DFT results

Compound, Space group, Theory, Remark, Magnetization M [μB per atom]
CaSbF7, "P42/m, #84", r²SCAN, -, 0.00
Li2RhF6, "P42/mnm, #136", r²SCAN, the magnetic order is undecided, 0.11
brannerite-type MgV2O6, -, r2SCAN+U, -, 0.00
Mn5Pt3Sb4, P-43m, PBE, -, 1.08
LiPdPtZn, "F-43m, #216", r²SCAN, -, 0.00
Ni4BeAlSi4, "P-3m1, #164", r²SCAN, -, 0.00
MnTiBr4, P-3m1, r2SCAN+U+rVV10, -, 0.00
RbHSe, P4/nmm, r²SCAN, -, 0.00
MgHfN2, "R-3m, #166", HSE06, -, 0.00
BaCu2Cd(CN)6, C2/m, r²SCAN, -, 0.00
SiC2F5, "C2/m, #12", r2SCAN+rVV10, -, 0.00
Y2Os2Al2B, "I4/mmm, #139", r²SCAN, -, 0.10
Rb2K7Cl9, "Amm2, #38", r2SCAN+rVV10, -, 0.00
TiTaB4, "Cmcm, #63", r²SCAN, -, 0.00
TlI, "P63/mmc, #194", r²SCAN, -, 0.00
CuFe2InTe4, I-42m, r²SCAN, -, 0.00